Calculated properties

crystal	symmetry	case	functional	remark	result
amorphous multicomponent oxide with In, Ga and Zn cations in a mole ratio of 5:1:6	-	Ga atom (bonded to 4 O; 3.65 Å from the defect) at an O vacancy (charge +2; the missing O was bonded to 2 In and 1 Zn; nearest metals Zn at 2.1 Å, In at 2.4 Å, In at 2.4 Å, Zn at 3.0 Å and In at 3.3 Å)	DFT (r2SCAN)	such values missed their lab check; a learned potential made the glass; includes a lasting rearrangement of the glass	⁷¹Ga QCC (C_Q) -17.9 MHz; quadrupolar asymmetry parameter ηQ 0.56
an isolated pair of neutral Ni atoms	-	lowest electronic state found, head-on collision, by centre-of-mass energy	scalar-relativistic MP2	not checked against measurements	classical turning point at 30 eV 1.165 Å; classical turning point at 100 eV 0.944 Å; classical turning point at 300 eV 0.732 Å; classical turning point at 1000 eV 0.527 Å; classical turning point at 3000 eV 0.3771 Å
phi-AgIn2	I4/mcm	r2SCAN structure	LAK + Boltzmann transport with a constant relaxation time	the same calculation in r2SCAN missed its lab check on Hall coefficients for a constant mean free path; the mean Hall coefficient's sign depends on the scattering that is assumed	ordinary RH at 295 K (H ∥ a, low-field limit, negative if electron-like) -0.424 ×10⁻¹⁰ m³/C; ordinary weak-field Hall coefficient at 295 K with the field along the c axis (negative for electron-like carriers) -1.21 ×10⁻¹⁰ m³/C; ordinary Hall effect (OHE) coefficient averaged over orientations at 295 K (weak field, negative for electrons) -0.685 ×10⁻¹⁰ m³/C
the reaction RhCl(PF3)2* → Rh(PF3)2* + Cl* on Rh(111) precovered with 2.5 Cl per nm²	-	1.57 nm² cell	rev-vdW-DF2	this method missed its lab check on clean surfaces' barriers; it may split as it lands	activation energy from the adsorbed reactant 0.10 eV
SiO2 on the polar faces of 4H-SiC	-	O atom (bonded to 1 C at 1.45 Å and 1 Si at 1.68 Å with an angle of 120°; 4.1 Å from the defect's centre; 0.5 Å into the amorphous SiO2 from the interface at the C face (000-1) of 4H-SiC) at an O vacancy (charge -1; spin moment 1 μB; 1.7 Å into the amorphous SiO2 from the interface at the C face (000-1) of 4H-SiC) in a stack	HSE06 ΔSCF	atoms' shifts narrowly missed their lab check; one small model of the interface; the mean of any spin-split line	defect-induced shift in the O 1s binding energy of the same atom -0.29 eV
clean Ru(0001) vs. amorphous SiO2 with 4.1 OH/nm²	-	initial uptake of bis(2,4-dimethylpentadienyl)ruthenium after the inhibitor aniline (100 Pa; a layer with a one-molecule gap in each cell wherever it stays), partial pressure of the precursor: 10 Pa	transition-state theory on r²SCAN+rVV10 (no better than guessing on published processes)	this method missed its lab check on sticking probabilities; first steps on ideal surfaces, not a film's selectivity; one patch of a glass that a learned potential made; the slab has a lower form; this approach missed its lab check on selectivity; uptake on Ru(0001) may be too high; uptake on SiO2 is rough	log10[uptake rate on Ru(0001) / uptake rate on SiO2] at 150 °C 9.6; log10[uptake rate on Ru(0001) / uptake rate on SiO2] at 250 °C 7.8; log10[uptake rate on Ru(0001) / uptake rate on SiO2] at 350 °C 7.3
orthorhombic TiSi2	Fddd	Zn diffusion via vacancies, substituting for Si, as a complex with a vacant Si site, axes ordered a < b < c	optB86b-vdW on r²SCAN geometries	not checked against measurements; activation energies built on it missed their lab check	Em in the (001) plane 0.81 eV; upper bound on the migration barrier for three-dimensional diffusion 0.81 eV; highest saddle-point energy for solute jumps, relative to the most stable solute–vacancy pair 0.76 eV
InGaZnO4:Ta (R3m, 25% substitution on the Zn site, [Ta] = 3.1×10²¹ cm⁻³)	-	non-SOC calculation, crystal with distinct Ga and Zn layers, ordered array of charge-neutral dopants, local symmetry Cs, undoped lattice constants from r2SCAN	HSE06 on r²SCAN geometries	not checked against measurements; another form is close in energy, and other methods may prefer it	band velocity at EF normalised to the undoped value after correction for band folding by the dopant array 1.04; unfolded spectral weight at the Fermi level 86 %; site-projected band weight on Ta (Fermi surface) 4.8 %; percentage contribution of the replaced atom to the undoped band at the Fermi level 2.0 %
the reaction Ti(NH2)(Cp)* + H* → Ti(NH2)* + CpH* on N/Ti-terminated TiN(100)	-	-	harmonic transition-state theory on optB88-vdW//rev-vdW-DF2	the same calculation in rev-vdW-DF2 missed its lab check on barriers; a lower minimum lies just before the saddle; only an estimate, as no saddle converged	log10 of the forward rate coefficient in s⁻¹ per surface site at 200 °C, for unit coverages of the reactants -12.3; log10 of the forward rate coefficient in s⁻¹ per surface site at 300 °C, for unit coverages of the reactants -7.8; log10 of the forward rate coefficient in s⁻¹ per surface site at 400 °C, for unit coverages of the reactants -4.7
a free-standing (111) film of 3 cation layers cut from polar orthorhombic (Pca21) ZrO2	-	polar axis c, with 4 H2O taken up on each face and 1 × (H⁺ taken off on the positive face and H⁺ added on the negative face) per 46 Å² cell	r²SCAN+rVV10	not checked against measurements	polar displacement at the film center normalized to the bulk value (along the bulk polar direction) 102 %; in-plane polar displacement of cations relative to anions at the film centre (magnitude) 0.232 Å; polar displacement of cations relative to anions at the film center, toward the positive surface 0.184 Å
gas-phase reaction TiI4 + H2S → TiI3(SH) + HI	-	-	r²SCAN-D4//PBE0-D3(BJ)	not checked against measurements; the barrier from the reactants' complex may be much higher	single-step enthalpy of the transition state relative to separated reactants at 298 K 68.9 kJ mol⁻¹
4H-SiC	P63mc	Fe on Si's site, 4H polytype, charge +2, spin 1, on the hexagonal site of Si, about C3v symmetry, nucleus: Fe with 4 C at 1.91 Å, part of the defect and with the most spin	DD-PBE0 on HSE06 geometries	may be spin-contaminated	spin density integrated over the atom's Voronoi cell 2.447 electrons
single interstitial Al atom in a-MgAl2O4	-	q = +3, midgap Fermi level, mean over the most stable site in each supercell	DD-PBE0 on r²SCAN geometries	not checked against measurements; a learned potential made the glass	incorporation energy relative to an isolated Al atom -6.58 eV
amorphous InGaZnO4 of low density (4.75 g/cm³)	-	Zn atom (bonded to 4 O; 3.24 Å from the defect) at interstitial H (charge -1; as a hydroxyl; nearest metals Zn at 2.6 Å, In at 2.7 Å, Ga at 2.7 Å, Zn at 2.8 Å and Ga at 2.9 Å)	DFT (r2SCAN)	such values missed their lab check; a learned potential made the glass; metals trap two of the electrons, and in HSE06 such forms are almost never as stable as charge +1; includes a lasting rearrangement of the glass	electric quadrupole interaction constant C_Q(⁶⁷Zn) 30.0 MHz; quadrupolar asymmetry parameter ηQ 0.52
cubic IrSrP	P213	geometry optimized at the r²SCAN level	PBEsol + Boltzmann transport with a constant mean free path	the same calculation in r2SCAN missed its lab check	Hall carrier concentration nH at 295 K (from the magnitude of the mean RH) 0.626 ×10²² cm⁻³; Hall mobility at 295 K normalized to a 1 nm mean free path 2.59 cm²/(V s)
O interstitial in amorphous In-Ga-Zn-O (In:Ga:Zn = 1:1:4)	-	at a site where it rests at charge 0 as a peroxide ion, with O bonded to Zn at 1.94 Å, Zn at 1.94 Å, In at 2.54 Å, and O bonded to In at 2.12 Å, Zn at 2.21 Å	hybrid DFT (HSE06)	a learned potential made the glass; not checked against measurements, and a related check on crystals missed; one site in one model	(2−/0) level relative to the valence band maximum 1.35 eV
electron-impact ion-pair formation from gas-phase RhF(NH2) yielding RhF⁺ and NH2⁻	-	-	PBE0-D3(BJ)//ωB97X-D3(BJ)	not checked against measurements; a ground state's spin is unsure	minimum energy thermochemically required for the reaction at 0 K 11.39 eV
Rh substituting for Al at the asymmetric 52.2° grain boundary (3 -4 0)/(2 -11 10) (Σ75) in CsCl-type RhAl	-	lowest arrangement found, 3.01 antisite atoms per nm²	r²SCAN + Landauer transport	this method missed its lab check on pure metals' clean boundaries	areal resistance 5.03 fΩ m²; mean reflection coefficient for electrons arriving from the (3 -4 0) grain 67.8 %; mean reflection coefficient for electrons arriving from the (2 -11 10) grain 67.7 %; ballistic Landauer conductance per unit area 0.1347 ×10¹⁵ S/m²
Sn-substituted anatase TiO2 (3 Sn on Ti sites per 8 formula units)	-	space group P2, single quasi-random configuration, relaxed stress-free cell	DFT (PBEsol)	not checked against measurements	softest optical mode frequency at Γ (24 atoms per cell, LO-TO splitting not included) 50 1/cm; frequency of the hardest optical Γ mode in the 24-atom cell with no LO-TO correction 786 1/cm
clean (110) surface of tungsten	-	inhibitor layer of diethyl disulfide (bound by Et2S2 → 2 C2H5S*), surface cell area 1.48 nm²	optB88-vdW//r²SCAN+rVV10	r2SCAN+rVV10 missed its lab check on layers' densities and losses	differential adsorption reaction energy per molecule, 0 → 0.7 molecules/nm² (negative = exothermic) -4.94 eV; differential adsorption reaction energy per molecule, 0.7 → 1.3 molecules/nm² (negative = exothermic) -4.90 eV; differential adsorption reaction energy per molecule, 1.3 → 2 molecules/nm² (negative = exothermic) -4.88 eV; differential adsorption reaction energy per molecule, 2 → 2.7 molecules/nm² (negative = exothermic) -3.82 eV; differential adsorption reaction energy per molecule, 2.7 → 3.4 molecules/nm² (negative = exothermic) -2.63 eV
amorphous In-Ga-O with In:Ga = 3:1	-	O atom (bonded to 3 In; 3.47 Å from the defect) at an O vacancy (charge +2; the missing O was bonded to 2 In and 1 Ga; nearest metals In at 2.5 Å, In at 2.6 Å, Ga at 2.9 Å, Ga at 3.1 Å and In at 3.5 Å)	HSE06 on r²SCAN geometries	such values missed their lab check; a learned potential made the glass	oxygen-17 quadrupolar coupling C_Q 5.97 MHz
P2O5-SiO2 glass with an atomic ratio Si:P of 8:1 (model composition Si32P4O74)	-	one Xe atom	r²SCAN on r²SCAN+rVV10 geometries	not checked against measurements; the glass is a bond-switching model; in some cells the gas only turns or shifts at the saddle, or counted from a lower form of the glass	median permeation activation energy EP (5 cells, maximum along the most favorable pathway through the glass, measured from the free gas) 2.73 eV; median migration energy Em of 5 model cells (deepest site to the peak of the lowest-barrier path across the glass) 2.39 eV
gaseous RuCl2Br⁻	-	quintet, anion of: bromodichlororuthenium	ωB97X-D3(BJ)	-	charge on the Ru atom from Hirshfeld population analysis (HPA) 0.28 e; Hirshfeld charge on each Cl atom -0.43 e; charge on the Br atom from Hirshfeld population analysis (HPA) -0.43 e; Hirshfeld spin population ρ_spin(Ru) 3.29; Hirshfeld ρs per Cl atom 0.24; Hirshfeld spin population ρ_spin(Br) 0.24
fourth transition state in the aqueous cleavage of the Hf-O bond of Hf(OH)3-OZr(OH)3 (a cluster model of doped or mixed HfO2) by H3PO4	-	3 further explicit waters, etchant at 1 mol/L, a path on which the metal first binds the new group; at this point: 2 H transfers	B3LYP-D4/C-PCM	-	Hf-O bond distance (bond to the leaving group) 2.349 Å; modulus of the imaginary frequency ωi 747 1/cm